First-principles data

## PbCaTi2O6 in P4/mmm, at 8 GPa
DFT (PBE) results
volume per atom: 12 Å³/atom

## GaAl in R$\bar{3}$m, +4.5% shear strain between [1-100] and [0001]
DFT-LDA results
density of states within about 0.2 eV of the Fermi energy: 0.396 states/eV per atom
⟨v$_{F}$⟩: 14.34 10⁵ m/s
strain energy: 0.069 meV per atom
shear stress component: 0.134 GPa

## ZrTa$_{3}$Si$_{4}$ in Pmmm, on the lattice of NbTa3Si4
DFT (PBE) results
calculated bandgap: 0.0 eV

## C15 HfV2 in Fd-3m
r2SCAN+SOC results
formation energy from the elements: 0.1 eV atom⁻¹

## Ge5Si7 in P3m1
Tersoff (force field) results
remark: without LO-TO splitting
top zone-centre optical mode: 521 1/cm

## Al$_{4}$PAs$_{3}$ in P$\bar{4}$3m
HSE06@PBE results
calculated minimum direct band gap: 2.001 eV

## GeIn$_{3}$SbSe$_{7}$ in P3m1
DFT (PBE) results
calculated bandgap: 0.2 eV

## hcp Mg in P63/mmc, +2% biaxial strain in the (0001) plane, other dimensions held
DFT (PBE) results
remark: without LO-TO splitting
top zone-centre optical mode: 247 1/cm
experiment: unstrained Mg (hcp, P63/mmc): highest zone-centre phonon = 7.23 THz (290 K, Γ3+ mode, from force-constant fit to measured phonon data)

## rock-salt LaN in Fm$\bar{3}$m
DFT (PBEsol) results
shear modulus (VRH average): 69.42 GPa
isotropic Young's modulus in the Voigt–Reuss–Hill (VRH) scheme: 176.8 GPa
second-order elastic constant C$_{11}$: 221.9 GPa
second-order elastic constant C$_{12}$: 84.23 GPa
second-order elastic constant C$_{44}$: 69.82 GPa

## YAgO2 in P63/mmc
r2SCAN meta-GGA results
lowest zone-centre optic mode frequency (negative when imaginary): 29.69 1/cm
orientationally averaged electronic relative permittivity ε$_{r}$,∞: 4.599
orientationally averaged refractive index in the long-wavelength limit: 2.145
n$_{e}$ − n$_{o}$: -0.059

## Ir$_{2}$Ni$_{6}$GeSi$_{7}$ in Pm, +1% biaxial strain in the (001) plane
r2SCAN meta-GGA results
volume per atom: 13 Å³/atom

## Tl$_{3}$Cu$_{5}$O$_{4}$ in Cm
DFT (PBEsol) results
calculated bandgap: 0.3 eV

## HfSnS4 in P-3m1, -1.2% biaxial strain in the (0001) plane
PBE+D3(BJ) results
lowest zone-centre optic mode frequency (negative when imaginary): 26.15 1/cm
orientationally averaged electronic relative permittivity ε$_{r}$,∞: 8.437

## PtCu3Al4 in P4/mmm
DFT (PBEsol) results
a-axis length: 3.092 angstrom
c lattice constant: 11.25 angstrom
density: 7.620 g/cm3
mean nearest-neighbour (NN) spacing: 2.589 angstrom
shortest bond length from Pt to its first coordination sphere: 2.630 angstrom
maximum first-shell bond length around platinum: 3.092 angstrom

## Ru$_{5}$Rh in P$\bar{3}$m1, -2.4% biaxial strain in the (0001) plane
PET-OMat-S (machine-learned potential) results
strain energy: 32.17 meV per atom
average in-plane normal stress (+ tensile, − compressive): -16.75 GPa

## InGa$_{4}$Al$_{3}$Sb$_{8}$ in R3m
PET-MAD-S 1.6 (machine-learned potential) results
shear modulus (VRH average): 26.06 GPa
isotropic Young's modulus in the Voigt–Reuss–Hill (VRH) scheme: 66.23 GPa
second-order elastic constant C$_{11}$: 87.88 GPa
second-order elastic constant C$_{12}$: 30.66 GPa
second-order elastic constant C$_{13}$: 25.13 GPa
second-order elastic constant C$_{33}$: 95.59 GPa